{"compound": "amorphous SiO2 with 4.1 OH/nm²", "system": "reaction O-H* + HfCl4 → O-HfCl3* + HCl at a full inhibitor layer of butanoic acid (bound by nPrCOOH + OH* → C4H7O2* + H2O; 3.4 per nm²), 10 Pa gas pressure, 1.45 nm² cell", "method": "transition-state theory on optB88-vdW//r2SCAN+rVV10", "remark": "not checked against measurements; from a constrained structure, not a true saddle; one patch of a glass that a learned potential made; the slab has a lower form; with estimated vibrations", "log10 of the net rate per site in s⁻¹ at 150 °C, ignoring competing reactions": -10.9, "log10 of the net rate per site in s⁻¹ at 250 °C, ignoring competing reactions": -6.3, "log10 of the net rate per site in s⁻¹ at 350 °C, ignoring competing reactions": -3.7}